Simulation summary

crystal, symmetry, system, method, remark, result
ZB GaAs, -, "Mg-for-Ga substitution paired with H in an interstitial position, charge -1, spin 1/2, about Cs symmetry, nucleus: Ga with 4 As at 2.44 to 2.46 Å, 7.95 Å from the atom with the most spin", HSE06 hybrid DFT, this charge is never the stable one; not fully relaxed, net spin on the atom (in its Voronoi cell) 0.030 electrons; net s spin on the atom (in its PAW sphere) 0.011 electrons; net p spin on the atom (in its PAW sphere) 0.011 electrons; net d spin on the atom (in its PAW sphere) 0.003 electrons
hexagonal GaN, -, "Mn-for-Ga substitution paired with a Sc-for-Ga substitution, charge -1, spin 5/2, about Cs symmetry, nucleus: Ga with 4 N at 1.90 to 1.96 Å, 3.19 Å from the atom with the most spin, mean of 2 alike", HSE06 hybrid DFT, the isotropic part lacks core polarization, isotropic ⁶⁹Ga hyperfine coupling a 8.83 MHz; axial ⁶⁹Ga hyperfine coupling b (A∥ = a + 2b) 0.57 MHz
single Ta atom adsorbed on Mo(100), -, -, RPBE, the same calculation in r2SCAN+rVV10 missed its lab check on barriers, hopping diffusion barrier in the easiest direction 1.303 eV; barrier for exchange with a surface atom 1.537 eV
aniline on the clean Cu(110) surface, -, "coverage 0.93 per nm², intact", rev-vdW-DF2, -, shortest bond from adsorbate N to surface Cu 2.16 Å
the aqueous cleavage of the Si-N bond of Si(NH2)(OH)2-N(SiH3)2 (a cluster model of silicon nitride) by HF with HCl, -, "3 further explicit waters, etchant at 1 mol/L, its parts already together, associative path", PBE0-D3(BJ)/SMD//B3LYP-D4, "this method missed its lab check; the change with temperature is unreliable; probably overstates the barrier, as another protonated group would leave first; ωB97M-V's Si-N barriers are far below those from measured etch rates", "log10 of the Eyring rate per bond in s⁻¹ (80 °C, 1 mol/L of preassociated etchant) 8.9"
zinc-blende ZnS, -, "Pb-for-Zn substitution, charge +2, atom: S with 3 Zn at 2.42 Å and 1 Pb at 2.52 Å, 2.5 Å from the defect", HSE06 ΔSCF on r2SCAN geometries, "such values missed their lab check, which had only other elements", core-level S 2p binding-energy shift (relative to the perfect crystal) 1.34 eV
interstitial O near the a-SiO2/a-InGaZnO4 interface in structure model 2, -, "6.3 Å into the amorphous InGaZnO4 from interface 2, bonded to 1 Ga + 1 In + 1 Zn at charge +2, bonded to 1 Ga + 1 In + 1 Zn at charge -2", r2SCAN meta-GGA, one site in one model; a metastable level in HSE06; the glass itself may hold the carrier; the defect moves or rebonds away from this site; not converged with the cell's size; its depth differs with its charge; the same calculation in HSE06 missed its lab check, transition level above valence band of amorphous InGaZnO4 (-1/-2) 0.77 eV
wurtzite BeO, #186, "Ag-for-Be substitution, with the pure elements as reservoirs", HSE06 hybrid DFT, not checked against measurements, formation energy with Fermi level at valence band top (charge -3) 30.57 eV
"second intermediate in the aqueous oxidation of the Si-Si bond of Si(OH)-Si at a corner of a ten-atom cage cut from silicon and capped with H, as on a (111) face (a cluster model of silicon) by H2O2 with NH3", -, "3 further explicit waters, etchant at 1 mol/L, its parts already together, multistep oxidation; at this point: with the bond broken and a new group on the center", B3LYP-D4/C-PCM, -, Si-Si distance (bond to the leaving group) 3.415 Å
InP (indium phosphide), #216, "primary knock-on phosphorus atom, bonded to 4 In, 144-atom cell at 0 K, kicked along [0.75 0.4 1], 54° from pointing at a bonded neighbour, on a line that passes 1.4 Å from the P atom 3.9 Å ahead, one trajectory after a recoil of 10.9 eV", r2SCAN molecular dynamics, "may be off, as a trajectory didn't conserve energy well", potential energy over the perfect crystal's (at 4.05 fs) 0.46 eV; potential energy over the perfect crystal's (at 5.44 fs) 0.77 eV; potential energy over the perfect crystal's (at 8.3 fs) 1.52 eV; potential energy over the perfect crystal's (at 11.28 fs) 2.29 eV; potential energy over the perfect crystal's (at 17.62 fs) 3.27 eV; potential energy over the perfect crystal's (at 26.07 fs) 4.05 eV
m-ZrO2, -, "vanadium-for-Zr substitution, net spin 1 μB at charge 0 and 2 μB at charge -1", r2SCAN meta-GGA, such energies were too low in their lab check, vertical emission energy if radiative (electron capture at charge 0) 0.99 eV; vertical photoionization energy (electron release from charge -1) 2.98 eV
bare Ir(100), -, "recoil ejection of Ir from the surface, kick along the outward normal to the Ir atom, which has 8 Ir-Ir bonds to the surface and is outermost, 1.18 nm² cell at 0 K", RPBE on r2SCAN geometries, the same calculation in r2SCAN missed its lab check on differences between elements' cohesive energies, frozen-atom removal energy (to take neutral Ir far away with every atom frozen) 7.18 eV